Computed values

compound & space group & system & functional & remark & result \\
\hline
Cu6As4S9 & P1 & F on S's site, site 1a at 0.25 0.49 1.01 & DFT-HSE06 & further charges may be stable & (1-/0) level relative to the valence band maximum 0.37 eV; (1-/0) level's depth below the conduction band minimum 0.74 eV \\
CsCdAsSe3 & P21/c & interstitial H & DFT-HSE06 & further charges may be stable & (1-/1+) level relative to the valence band maximum 1.65 eV; (1-/1+) level's depth below the conduction band minimum 1.18 eV \\
kesterite Ag2ZnGeS4 & I-4 & Sb_Ge, at the chemical potential limit most favorable to the defect & r²SCAN with HSE06 band edges & - & formation energy at the VBM for charge state +1 -0.24 eV; formation energy at the VBM for charge state 0 1.00 eV; formation energy at the VBM for charge state -1 2.56 eV \\
cubic NiCoCr$_{4}$S$_{8}$ & F$\bar{4}$3m & (100) face, Cr$_{2}$S$_{4}$-terminated, with Co, Cr$_{2}$S$_{4}$ and Ni beneath, from the bulk band edges & DFT-r2SCAN & - & E$_{vac}$ − E$_{VBM}$ 6.0 eV \\
orthorhombic La$_{2}$Al$_{3}$Ge$_{4}$ & Cmce & (010) face, Ge-terminated, with Al beneath and, on the other side, La-terminated, with Ge beneath & DFT-r2SCAN & - & averaged surface energy E$_{surf}$ 1.05 J/m²; directionally averaged mean tensile surface stress f 1.8 N/m \\
zircon-type hafnium orthosilicate & - & $\mathrm{Ti_{i}}$ diffusion, q = +4 & DFT-r2SCAN & r2SCAN's barrier changed by +0.55 eV from the smaller supercell to the larger, so it may not be converged in the cell's size & migration energy barrier along the [0 0 1] direction 1.17 eV; activation barrier for 3D migration (upper bound) 1.94 eV \\
rhombohedral ZnPtF$_{6}$ & R$\bar{3}$ & - & DFT-r2SCAN & - & distance between the nearest platinum and fluorine atoms 1.95 angstrom; distance between the nearest zinc and fluorine atoms 2.02 angstrom \\
c-Zr3N4 & I-43d & N vacancy & DFT-HSE06 & further charges may be stable & (2+/3+) level relative to the valence band maximum 0.65 eV; (2+/3+) level's depth below the conduction band minimum 0.92 eV; (1+/2+) level relative to the valence band maximum 0.88 eV; (1+/2+) level's depth below the conduction band minimum 0.68 eV; (0/1+) level relative to the valence band maximum 1.56 eV; (0/1+) level's depth below the conduction band minimum 0.00 eV \\